Computed values

According to PBEsol, HfCo2Ag in P4/mmm (remark: without LO-TO splitting) has a highest phonon wavenumber at q = 0 (without LO–TO splitting) of 249 cm^-1.
At the HISS+SOC level, LiBiCl6 in #149 (remark: without LO-TO splitting) shows a highest phonon wavenumber at q = 0 (without LO–TO splitting) of 304 cm^-1.
According to PBEsol, TaMn4Os in #216 (remark: without LO-TO splitting) has a highest phonon wavenumber at q = 0 (without LO–TO splitting) of 315 cm^-1.
At the r²SCAN level, KNaCa2Br6 in R3 (on the lattice of KNaSr2Br6) (remark: without LO-TO splitting) shows a highest phonon wavenumber at q = 0 (without LO–TO splitting) of 186 cm^-1.
At the PBEsol level, In3Ga3AlAs7 in #160 (remark: without LO-TO splitting) shows a highest phonon wavenumber at q = 0 (without LO–TO splitting) of 359 cm^-1.
According to PBEsol, SrMgAsCl in #160 (remark: without LO-TO splitting) has a highest phonon wavenumber at q = 0 (without LO–TO splitting) of 268 cm^-1.
At the PBEsol level, CsAuSe2O8 in #2 (remark: without LO-TO splitting) shows a highest phonon wavenumber at q = 0 (without LO–TO splitting) of 942 cm^-1.
At the MACE-MPA-0 (machine-learned potential) level, AgBi3O6 in #10 (remark: without LO-TO splitting) shows a highest phonon wavenumber at q = 0 (without LO–TO splitting) of 522 cm^-1.
At the HSE06 level, Mg3Zn3S2Se4 in #8 (+1% uniaxial strain parallel to [010]) (remark: without LO-TO splitting) shows a highest phonon wavenumber at q = 0 (without LO–TO splitting) of 344 cm^-1.
According to r²SCAN, CaPbHf2O6 in #44 (+3% biaxial strain parallel to (100), zero out-of-plane strain) (remark: without LO-TO splitting) has a highest phonon wavenumber at q = 0 (without LO–TO splitting) of 751 cm^-1.
According to PET-OMAD-S+D3(BJ) (machine-learned potential), BiSeCl in #186 (remark: without LO-TO splitting) has a highest phonon wavenumber at q = 0 (without LO–TO splitting) of 217 cm^-1.
According to SevenNet-0 (machine-learned potential), PbRuF6 in R-3 (remark: without LO-TO splitting) has a highest phonon wavenumber at q = 0 (without LO–TO splitting) of 533 cm^-1.
At the PET-OMAD-S (machine-learned potential) level, TiTaNbIr in #216 (remark: without LO-TO splitting) shows a highest phonon wavenumber at q = 0 (without LO–TO splitting) of 238 cm^-1.
At the SevenNet-l3i5 (machine-learned potential) level, ordered Ta0.5Nb0.5Mo in #123 (remark: without LO-TO splitting) shows a highest phonon wavenumber at q = 0 (without LO–TO splitting) of 193 cm^-1.
According to PET-OMat-S+D3(BJ) (machine-learned potential), SnZnSe2 in #160 (pressurized to 2 GPa) (remark: without LO-TO splitting) has a highest phonon wavenumber at q = 0 (without LO–TO splitting) of 244 cm^-1.
According to PET-MAD-S 1.6 (machine-learned potential), Sc3AuZn3Si2 in P-62m (remark: without LO-TO splitting) has a highest phonon wavenumber at q = 0 (without LO–TO splitting) of 313 cm^-1.